Simulation summary

Crystal	Space group	Method	Result
beta-CoSn₃	-	r²SCAN	log moment slope with log volume 5.22; hydrostatic bulk modulus 48.6 GPa
HfOS	P4/nmm	r²SCAN	cohesive energy with spin-orbit coupling 6.68 eV/atom
triclinic BaAgF₆	P-1	r²SCAN	electrons per atom (filled shells, Ag 4d) 8.6; band centre from the valence band top (filled shells, Ag 4d) -4.84 eV; electrons per atom (filled shells, Ba 5p) 6.0; band centre from the valence band top (filled shells, Ba 5p) -9.31 eV; electrons per atom (filled shells, F 2p) 5.6; band centre from the valence band top (filled shells, F 2p) -2.42 eV
orthorhombic FeCo₅	Cmmm	r²SCAN	colour CIELAB (L*) 76; colour CIELAB (a*) -1; colour CIELAB (b*) -3; colour CIELAB (C*) 3